First-principles data

compound	space group	system	theory	remark	result
indium zinc oxide (amorphous, 1 In per 5 Zn)	-	metal atom (of those within 4 Å) whose 1s level changes most at interstitial H (charge +1)	r2SCAN ΔSCF	not checked against measurements; a learned potential made the glass; some sites include a lasting rearrangement of the glass	1σ spread of the Zn 2p core-level binding-energy shift over 25 sites where that atom is Zn 0.30 eV
an extra Ti atom in hydrogenated amorphous silicon carbonitride (SiCN:H) with 21% H	-	charge +2, Fermi level at mid-gap, mean over cells' lowest sites	PBEsol on r2SCAN geometries	not checked against measurements; the glass is a bond-switching model; the guest binds to a flaw of the glass in some cells	solution energy with bulk titanium as the reference state -0.73 eV; solution energy (atomic Ti reference) -6.56 eV
hydroxylated α-Al2O3(0001), with 15.3 bridging OH per nm²	-	reaction O-H* + O-Ti(OH)3* → (O)2Ti(OH)2* + H2O (condensation; following O-H* + TiCl4 → O-TiCl3* + HCl and then O-TiCl3* + H2O → O-TiCl2(OH)* + HCl and then O-TiCl2(OH)* + H2O → O-TiCl(OH)2* + HCl and then O-TiCl(OH)2* + H2O → O-Ti(OH)3* + HCl; the grafted Ti is bonded to one O and two OH of the surface), computational cell spanning 1.37 nm^2	HSE06-D3(BJ)//r2SCAN+rVV10	not checked against measurements	energy barrier 0.58 eV; E_a,rev (from adsorbed products) 0.42 eV; effective activation barrier E_eff (maximum height of any state above any preceding state, desorption included) 0.91 eV
GaAl7N8	Cm	interstitial Pd, an ordered alloy	HSE06	a lower state may be missing; not converged with the cell's size; less sure for a partly filled d or f shell; the host's gap may be too narrow; this method missed its lab check	(+/0) charge transition level above the VBM 1.85 eV; (+/0) charge transition level below the CBM 3.38 eV
missing oxygen atom with 2 added fluorine atoms near the interface of Al2O3 with the cation-terminated In0.5Ga0.5As(001) substrate	-	0.1 Å inside In0.5Ga0.5As from interface 1, the cation-terminated top In0.5Ga0.5As (001) surface capped by Al2O3	HSE06	one site in one model; one charge is only metastable; a nearby site is lower; a lower state of another sort isn't counted; this method missed its lab check	thermodynamic charge transition level ε(0/-2) referenced to the In0.5Ga0.5As valence band maximum 1.05 eV
reaction SiCl3F* → SiCl3* + F* on Si-terminated ZrSi2(021) (axes c < a < b)	-	-	RPBE//rev-vdW-DF2	a lower path, on which other bonds change too, may exist; DFT didn't follow the whole path; the reactant is unbound in this method, so this means little	transition-state energy relative to the adsorbed reactant 1.20 eV
amorphous In-Ga oxide (In:Ga = 2:1)	-	O atom (bonded to 3 In and 1 Ga; 2.75 Å from the defect) at an O vacancy holding two H (charge 0; as two H on metals; the missing O was bonded to 4 In; nearest metals In at 2.2 Å, In at 2.2 Å, In at 2.3 Å, In at 2.4 Å and Ga at 3.7 Å)	HSE06 on r2SCAN geometries	such values missed their lab check; a learned potential made the glass	NQCC C_Q for ¹⁷O -2.85 MHz
the aqueous cleavage of the Si-O bond of Si(CH3)(OH)2-OSiH3 (a cluster model of a low-k organosilicate) by acid hydrolysis with H3O⁺	-	2 further explicit waters, etchant at 1 mol/L, associative path	DLPNO-CCSD(T)/CBS//B3LYP-D4 plus ωB97M-V/SMD solvation	this method missed its lab check; probably too high, as the hydronium must stay beside the bond	ΔG_RC relative to isolated reactants (T = 25 °C) 25.3 kJ mol⁻¹; ΔG‡(TS1) vs. separated reactants (Si–O formation + H transfer, 25 °C) 82.6 kJ mol⁻¹; free energy ΔG of the reaction intermediate referenced to infinitely separated reactants (adduct, 25 °C) 75.6 kJ mol⁻¹; free energy of the second transition state (Si–O bond breaking and hydrogen transfer) with respect to the isolated reactants at 25 °C 92.3 kJ mol⁻¹; Gibbs free energy change from the separated reactants to the product complex at 25 °C 48.5 kJ mol⁻¹
reaction AlH(N(CH3)2)2* → Al(N(CH3)2)2* + H* on Al-terminated Ni2Al3(10-11)	-	-	harmonic transition-state theory on optB88-vdW//rev-vdW-DF2	the same calculation in rev-vdW-DF2 missed its lab check on barriers	200 °C forward rate constant, log10(k/s⁻¹) 1.8; 300 °C forward rate constant, log10(k/s⁻¹) 3.8; 400 °C forward rate constant, log10(k/s⁻¹) 5.3; log10 of the reverse reaction rate per site in s⁻¹ at unit coverages and 300 °C 7.2; log10 of the reactive sticking coefficient at 300 °C 0.0
zinc at the coincidence-lattice interface of iridium (111) with the titanium-terminated (111) face of TiN	-	one solute atom per 1.02 nm², with TiN strained 0.8% and 0.8% to fit a 16:13 surface-cell match at 13.9° rotation	r2SCAN	not checked against measurements; an idealized interface, with no sites tried inside the TiN; the conductor would break within itself first	E_seg^FS, solute from a bulk substitutional site in Ir to the TiN fracture surface (negative = binding) -0.01 eV
bare Pt(111) slab	-	C atom (bonded to O and 2 C, and to Pt of the surface; C-O 1.36 Å, C-C 1.49 to 1.53 Å, C-surface Pt 2.11 Å) of intact adsorbed hexafluoroacetylacetone (enol), surface coverage 0.94 nm⁻²	r2SCAN on r2SCAN+rVV10 geometries	-	C Bader charge (ground state) 0.64 e; final-state partial charge on C from Bader analysis, including the charge of the core hole -0.38 e; gain in QTAIM electron population of the adsorbate due to the core hole (exaggerates the charge transfer) 0.91
an O vacancy near the interface of SiO2 on the polar faces of 4H-SiC (model 4)	-	3.3 Å into the amorphous SiO2 from interface 1, the Si face, (0001), of 4H-SiC against SiO2, total charge 0, reaction: Si-Si + a free H atom → Si• + H-Si, or a bridge of H	RPBE	one path at one site in one model; may include a change elsewhere in the stack; not checked against measurements	energy of reaction (final minus initial state) -1.70 eV
bare NiSi (010) substrate (Pnma axes, b < a, c)	-	surface Ni atom (bonded to 4 Si, and to 2 C of the adsorbate; 0.1 Å above the adsorbate-free surface's top heavy atom) beside intact adsorbed Ru(EtCp)2, surface coverage 0.44 nm⁻²	r2SCAN+rVV10	the thin slab distorts; the surface is metastable, as it has a lower form; partly dissociated, with a bond stretched by over 18%	distance from Ni to its nearest bonded Si neighbour 2.22 Å; longest Ni–Si bond 2.34 Å; shortest Ni–C bond length to the adsorbate 2.32 Å; length of the longest nickel–carbon bond to the adsorbed species 2.38 Å
β-Si3N4(0001) with 6.0 NH2 and 6.0 NH per nm²	-	C atom (in a molecule with no bond to the surface; bonded to 3 H and C; one of 2 alike) of intact adsorbed Ru(EtCp)2, coverage 0.67 per nm²	r2SCAN on r2SCAN+rVV10 geometries	-	C Bader charge (ground state) 0.01 e; final-state partial charge on C from Bader analysis, including the charge of the core hole -1.07 e; gain in QTAIM electron population of the adsorbate due to the core hole (exaggerates the charge transfer) 0.05; initial-state ΔBE(C 1s) range across like atoms (max − min) 0.25 eV
ZrSiO4	I41/amd	Ru on Zr's site	r2SCAN with HSE06 band edges	less sure for a partly filled d or f shell; an unsure finite-size correction; the carriers may be the host's own; a charge may not be stable; the host's gap may be too narrow	(2−/4−) charge transition level above the VBM 5.78 eV; (2−/4−) charge transition level below the CBM 0.67 eV
defect complex of an oxygen vacancy and an added nitrogen atom near the a-SiO2/a-InGaZnO4 heterointerface	-	depth in a-InGaZnO4 = 1.2 Å, relative to interface 2	HSE06	one site in one model; the defect moves or rebonds away from this site; includes a wider rearrangement of the stack; an unsure charge correction; this method missed its lab check	E_t − E_v (+5/+4), a-InGaZnO4 1.37 eV
Al2SbAs	P-4m2	Ge on Sb's site, an ordered alloy	DD-RSH-CAM	not converged with the cell's size; this method missed its lab check on levels	ZPL position for electron capture by a center of charge 0 1.13 eV; lattice relaxation energy for electron capture by the 0 charge state 0.25 eV; mean phonon energy of the q → q − 1 electron-capture transition with q = 0 37 meV; Huang–Rhys factor S (lower bound, electron capture, q = 0) 6.8; classical electron capture barrier for charge state 0 0.76 eV; emission peak energy for radiative electron capture in charge state 0 0.88 eV
ZB GaAs	-	As vacancy adjacent to Be at the Ga position, charge -1, spin 1/2, about Cs symmetry, nucleus: As with 4 Ga at 2.44 to 2.49 Å, 2.49 Å from the atom with the most spin, mean of 2 alike	HSE06	this charge is never the stable one; the isotropic part lacks core polarization; in a test radical the isotropic part was over 25% off the all-electron value	isotropic part of the ⁷⁵As hyperfine interaction 125 MHz; ⁷⁵As dipolar hyperfine coupling A_dip (A∥ = A_iso + 2A_dip) 16.8 MHz
monoclinic HfO2	-	interstitial As, q = +3, without phonon-carrier scattering, orientational average	PBEsol (partly with r2SCAN force constants) + T-matrix and Boltzmann transport	the same calculation in r2SCAN missed its lab check on dopants that give free carriers; the defect's scattering is probably a little low; the host's anharmonic force constants fit less well than usual	κ_ph (T = 300 K, n_def = 1 × 10¹⁷ cm⁻³) 13.1 W m-1 K-1; phonon thermal conductivity at room temperature and a defect density of 1 × 10¹⁸ cm⁻³ 13.1 W m-1 K-1; lattice thermal conductivity at room temperature for a defect concentration of 1 × 10¹⁹ cm⁻³ 12.5 W m-1 K-1; phononic thermal conductivity at room temperature with 1 × 10²⁰ defects per cubic centimeter 9.50 W m-1 K-1; κ_L at room temperature with 1 × 10²¹ defects/cm³ 4.71 W m-1 K-1
amorphous SnO2	-	reaction Sn-O + HBr → Sn-Br + H-O of one molecule with one Sn-O bond, at one 2.05 Å bond picked as typical, with the attacked Sn bonded to 6 O, and the leaving O to 3 Sn at angles of 102° and 130° to the bond	r2SCAN+rVV10	this method missed its lab check on reaction energies; a learned potential made the glass; other bonds change too; the search is unsure in glasses with a metal; includes a lasting rearrangement of the glass	Δ_rE relative to the infinitely separated molecule and glass, negative if exoergic 2.59 eV
Zn interstitial near the amorphous HfO2/amorphous In3GaZn2O8 interface	-	7.0 Å into the amorphous In3GaZn2O8 from interface 2, bonded to 4 O at charge +2, Fermi level at the VBM of amorphous In3GaZn2O8, against hcp Zn	HISS	one site in one model; a hybrid's energy for a metal is a doubtful reference; not checked against measurements	E_form(q = +2) -5.92 eV
interstitial H near the interface of amorphous Al2O3 on amorphous InGa3Zn2O8	-	6.4 Å into the amorphous InGa3Zn2O8 from interface 1, bonded to 1 O at charge +1, bonded to 2 Zn at charge -1, Fermi level at the VBM of amorphous InGa3Zn2O8, against H2 molecules	HSE06	one site in one model; its depth differs with its charge; not checked against measurements	E_form(q = -1) 3.65 eV
the gas-phase protolysis MoF5I + HI → MoF4I2 + HF	-	-	PW6B95-D3(BJ)//ωB97X-D3(BJ)	the same calculation in ωB97M-V missed its lab check on activation energies	Δ‡H at 298 K (singlet PES, referenced to separated reactants) 76.1 kJ mol⁻¹
SiO2(101) (α-cristobalite, 4.9 single silanols/nm²)	-	band of the Si-O stretch of OH bonded to Si (mixed with the motion of the slab's own bonds; bend of OH bonded to Si; the higher in wavenumber of 2 such; one mode per cell) at the reacting site before the step B-O-H* + Hf(NMe2)4 → B-O-Hf(NMe2)3* + HNMe2 (earlier: BCl3 binds at O-H and loses Cl as HCl, then H2O replaces the grafted group's Cl with OH, releasing HCl (twice)), slab model with a cell area of 1.6 nm²	r2SCAN+rVV10	such values missed their lab check in r2SCAN+rVV10	harmonic vibrational frequency 1007 1/cm; ω_harm (D in place of H) 973 1/cm